Simulation summary

Task: estimate the r²SCAN result for a periodically ordered alloy containing 1 B_Si per 8 Si lattice sites in Si (space group No. 227) (electrically neutral P-43m cell of Si7B, tensile test along [111], fully relaxed apart from the imposed strain).
Answer: Si-B bond length (most elongated bond of this type) under a tensile strain of 12.5% 2.261 Å, Si-B bond length (most elongated bond of this type) under a tensile strain of 15% 2.343 Å, Si-B bond length (most elongated bond of this type) under a tensile strain of 17.5% 2.478 Å, Si-B bond length (most elongated bond of this type) under a tensile strain of 18.2% 2.538 Å, Si-B bond length (most elongated bond of this type) under a tensile strain of 18.8% 2.574 Å and Si-B bond length (most elongated bond of this type) under a tensile strain of 19.4% 2.656 Å